Computed values

* amorphous HfO2/monolayer WSe2 stack, W atom (bonded to 1 H at 1.86 Å and 5 Se at 2.50 to 2.53 Å; bonded to the added H; 3.1 Å into the monolayer WSe2 from the other interface) at a Se vacancy with added 2 H (charge -1; spin moment 1 μB; 2.0 Å into the monolayer WSe2 from the interface) in a stack: HSE06 ΔSCF on HSE06+D3(BJ) geometries (remark: atoms' shifts narrowly missed their lab check; one small model of the interface; the mean of any spin-split line) ΔBE W 4f vs. the mean reference line in pristine monolayer WSe2 -0.52 eV
* m-HfO2(010) clad between W(110) electrode layers, W atom (bonded to 1 O at 2.31 Å and 10 W at 2.58 to 3.25 Å; bonded to the added O; 2.2 Å into the electrode from the electrode's outer plane) at interstitial O (2.5 Å into the electrode from the electrode's outer plane) in a stack: PBEsol ΔSCF on r2SCAN geometries (remark: atoms' shifts narrowly missed their lab check; one small model of the interface) W 4f core-level shift (CLS) referenced to the same atom in the defect-free cell 0.26 eV, initial-state component of the W 4f CLS vs. the same atom in the defect-free cell 0.34 eV, final-state component of the W 4f CLS vs. the same atom in the defect-free cell -0.08 eV